Calculated properties

Task: estimate the the study of adsorption in the RPA (on RPBE's orbitals and structures) result for the orthorhombic Re2Rh(311) surface [Cmcm] (sites: 2).
Answer: RPA energy of atop OH relative to its most stable non-atop site 0.13 eV